First-principles data

r2SCAN+rVV10 gives Ti-site Mn (Mn_Ti) in TiTa6W (Pm-3) (1 in 4) a substitution energy of -0.15 eV.

PET-OMat-S (machine-learned potential) predicts that In substituting for Ge (next to 4 Cu and 4 V) in ZrVCu2Ge4 (P4mm) (1 in 16) has a substitution energy of 0.48 eV.